crystal & case & functional & remark & result \\
\hline
gaseous SiH(SiH3)2 & name: hydridobis(silyl)silicon & binary-encounter-Bethe (BEB) theory on G0W0 levels//ωB97X-D3(BJ) & this method missed its lab check & maximum total electron-impact ionization cross section 13.9 Å² \\
amorphous indium gallium zinc oxide with an atomic ratio of In:Ga:Zn = 2:1:3 & Ga atom (bonded to 4 O at 1.83 to 1.94 Å), defect-free, quenched sample 5 & r²SCAN with semicore states & such values missed their lab check; a learned potential made the glass & quadrupole interaction constant C_Q of the ⁷¹Ga nucleus 18.4 MHz \\